Computed values

PBEsol at r2SCAN's lattice run on hexagonal gallium nitride, phosphorus–gallium complex (P_N–Gaᵢ), charge +3, Cs symmetry finished: ⟨d(P–Ga)⟩ over 4 Ga neighbors of the defect P = 2.264 angstrom